When n-type conduction in HfSrTeO6 (P-31c) is calculated with r²SCAN + SOC, the Seebeck coefficient at 600 K (doping 1e+18 per cm³) is -560 μV/K, the Seebeck coefficient at 600 K (doping 1e+19 per cm³) is -363 μV/K, the Seebeck coefficient at 600 K (doping 1e+20 per cm³) is -184 μV/K and the Seebeck coefficient at 600 K (doping 1e+21 per cm³) is -62 μV/K.
We ran HSE06 + SOC on n-type conduction in bismuth trisulfide (Bi2S3) (C2/m) and found that its Seebeck coefficient at 600 K (doping 1e+18 per cm³) is -430 μV/K, its Seebeck coefficient at 600 K (doping 1e+19 per cm³) is -245 μV/K and its Seebeck coefficient at 600 K (doping 1e+20 per cm³) is -97 μV/K.
We ran HSE06 + SOC on p-type carriers in Ga2Li2GeS6 (Fdd2) and found that its Seebeck coefficient at 600 K (doping 1e+18 per cm³) is 661 μV/K, its Seebeck coefficient at 600 K (doping 1e+19 per cm³) is 464 μV/K, its Seebeck coefficient at 600 K (doping 1e+20 per cm³) is 275 μV/K and its Seebeck coefficient at 600 K (doping 1e+21 per cm³) is 122 μV/K.
When electrons in CaBi2ZrO6 (R3) is calculated with r²SCAN + SOC, the Seebeck coefficient at 600 K (doping 1e+18 per cm³) is -667 μV/K, the Seebeck coefficient at 600 K (doping 1e+19 per cm³) is -469 μV/K, the Seebeck coefficient at 600 K (doping 1e+20 per cm³) is -274 μV/K and the Seebeck coefficient at 600 K (doping 1e+21 per cm³) is -99 μV/K.